We ran LAK on r2SCAN geometries on an H atom (neighbours Ga at 1.68 Å (which has 3 O), Ga at 1.71 Å (3 O); nearest O at 2.48 and 2.65 Å) at an O vacancy holding one H (charge +1; as H on metal; the missing O was bonded to 3 Ga; nearest metals Ga at 1.9 Å, Ga at 1.9 Å, Ga at 2.2 Å, Ga at 3.2 Å and Ga at 3.4 Å) in amorphous Ga2O3 (remark: such values missed their lab check, which had only other elements; a learned potential made the glass) and found that its quadrupole coupling C_Q of ²H is 0.078 MHz and its field-gradient asymmetry η is 0.39.
When the reaction 1/2 F2(g) → F(surface) on GaAs(110) + 8.9 F/nm² (adsorbed on the bare surface) (1.35 nm² cell) is calculated with HSE06//r2SCAN+rVV10 (remark: r2SCAN+rVV10 missed its lab check on metals; a rebuilt layer, which a real surface needn't reach), the mean reaction energy (from zero up to this coverage) is -3.36 eV and the mean reaction energy (from 5.9 per nm² up to this coverage) is -3.18 eV.
When Ta/Co(0001) (single adatom, 1.5% biaxial tensile strain) is calculated with transition-state theory on r2SCAN+rVV10 with RPBE's prefactor (remark: not checked against measurements), the rate per path of hopping in the easiest direction (25 °C) is 6.4e+07 s⁻¹, the rate per path of hopping in the easiest direction (100 °C) is 5.2e+08 s⁻¹, the rate per path of hopping in the easiest direction (250 °C) is 5.6e+09 s⁻¹ and the rate per path of hopping in the easiest direction (400 °C) is 2.1e+10 s⁻¹.
We ran rev-vdW-DF2//r2SCAN+rVV10 on the reaction O-Zr(NEtMe)3* + OH → O-Zr(NEtMe)2(OH)* + NEtMe (ligand's substitution by a radical; following O-H* + Zr(NEtMe)4 → O-Zr(NEtMe)3* + HNEtMe; the grafted Zr is bonded to one O and one OH of the surface) on silanol-terminated SiO2(101) in the α-cristobalite structure, α_OH = 4.9 OH/nm² (single silanols only) (1.63 nm² cell) (remark: not checked against measurements) and found that its reaction energy (from the separated reactants to the separated products) is -1.80 eV.
We ran TASK on r2SCAN geometries on cubic SrTiO3 (Pm-3m) with Nb at 6.25% of the Ti positions and a dopant density of 1.0 × 10²¹ /cm³ (periodic array of neutral dopants, at the undoped r2SCAN lattice, no spin-orbit coupling) (remark: not checked against measurements; forms that distort the whole host were lower) and found that its mean energy of the Nb d level in the conduction band (above the valence band edge) is 5.25 eV, its bottom of the Nb d level in the conduction band (above the valence band edge) is 5.23 eV, its top of the Nb d level in the conduction band (above the valence band edge) is 5.30 eV, its filling of the Nb d level in the conduction band is 0.0 % and its share on Nb of the Nb d level in the conduction band is 33 %.
When the product adduct in the gas-phase ligand-exchange reaction of WO2Cl2 with Ga(CH3)3 to give WO2(CH3)Cl and Ga(CH3)2Cl (singlet) is calculated with ωB97X-D3(BJ), the entropy at 298 K and 1 bar relative to the separated reactants is -174.2 J/(mol K), the O-Ga distance (additional bond between the two reactants) is 2.01 Å, the O-Ga Mayer bond order (additional bond between the two reactants) is 0.45 and the total Hirshfeld charge on the first reactant's atoms is -0.15 e.
When substitutional Cd on the Zn site (Cd_Zn) in cubic MgZn3Se4 [P-43m] (an ordered alloy) is calculated with r²SCAN, the Bader charge of the Cd atom (defect charge 0) is 0.80 e.
When a surface Ti atom (bonded to 5 N, and to Cl of the adsorbate; 0.1 Å below the adsorbate-free surface's top heavy atom; one of 5 alike) beside the adsorbed product of the step SiCl3* → SiCl2* + Cl* (earlier: Si2Cl6 dissociates at its bond to SiCl3; SiCl3 = trichlorosilyl) on clean TiN(100) (coverage 0.86 per nm²) is calculated with RPBE ΔSCF on r2SCAN+rVV10 geometries (remark: its lab check passed, but had no case like this; the program warned about the relaxation's electronic state; the product may have lower forms), the core-level Ti 2p3/2 binding-energy shift (relative to the substrate's own line) is 0.13 eV.
We ran r2SCAN on HSE06 geometries on a C–Ca defect pair (C_O–Ca_Hf) in monoclinic hafnium dioxide [P21/c] (charge 0, spin 1, on the O site with 3 Hf at a mean 2.08 Å, about C1 symmetry, nucleus: O with 4 Hf at 2.10 to 2.28 Å, 2.57 Å from the atom with the most spin) and found that its quadrupole coupling eQVzz/h of ¹⁷O is -1.05 MHz and its net spin on the atom (in its Voronoi cell) is 0.045 electrons.
When the gas-phase dissociative electron attachment e⁻ + VCpF → VF + Cp⁻ is calculated with CCSD(T)//ωB97X-D3(BJ) (remark: not checked against measurements), the thermochemical threshold energy at 0 K is 3.05 eV.
We ran GGA-PBEsol on Zn at the (221)[1-10] Σ9 STGB of fcc Rh (1.15 solute atoms per nm²) (remark: the same calculation in r2SCAN missed its lab check) and found that its segregation energy from its most stable site in bulk Rh (negative if bound) (most stable site) is -0.12 eV.
When N on Si's site next to Sn on Si's site in diamond cubic Si [Fd-3m] (net spin 0 μB at charge +1 and 1 μB at charge 0) is calculated with DD-r2SCAN, the transition level above valence band (+1/0) is 0.63 eV and the transition level below conduction band (+1/0) is 0.52 eV.
We ran PBEsol ΔSCF on r2SCAN+rVV10 geometries on a surface N atom (bonded to H and 2 Si, and to Al of the adsorbate; 0.8 Å below the adsorbate-free surface's top heavy atom) beside intact adsorbed AlMe2Cl on amorphous Si3N4 surface bearing 4.3 F nm⁻² and 4.3 NH nm⁻² (coverage 0.86 per nm²) (remark: its lab check passed, but had no case like this; one small patch, and a learned potential made the glass; the surface is metastable, as it has a lower form) and found that its core-level N 1s binding energy (from the vacuum level of the adsorbate-free surface, calibrated to one measured line) is 403.73 eV and its core-level N 1s binding-energy shift (relative to the substrate's own line) is 0.80 eV.
We ran HSE06//r2SCAN+rVV10 on a single Si adatom on 4H-SiC(0001), with one H on each top Si atom (remark: the same calculation in r2SCAN+rVV10 missed its lab check on barriers; the adatom is metastable, as it's lower once it enters or rearranges the surface; it has partly or wholly broken a bond of the surface) and found that its hopping diffusion barrier in the easiest direction is 1.258 eV.
When gaseous MoO(NMe2)2 (name: bis(dimethylamido)oxomolybdenum) is calculated with G0W0@ωB97X-D3(BJ)//ωB97X-D3(BJ) (remark: not checked against measurements), the binding energy of occupied level 19 (counted from the highest, with levels of like energy grouped) is 27.7 eV.
We ran RPBE ΔSCF on r2SCAN+rVV10 geometries on a surface Ir atom (bonded to H and 9 Ir, and to N of the adsorbate; 0.1 Å above the adsorbate-free surface's top heavy atom) beside the adsorbed product of the step NMe2* → MeN=CH2* + H* (earlier: NMe2 is adsorbed alone) on adsorbate-free Ir(111) (coverage 0.98 per nm²) (remark: its lab check passed, but had no case like this; the product may have lower forms) and found that its core-level Ir 4f7/2 binding energy (from the Fermi level, calibrated to one measured line) is 60.66 eV and its core-level Ir 4f7/2 binding-energy shift (relative to the substrate's own line) is -0.14 eV.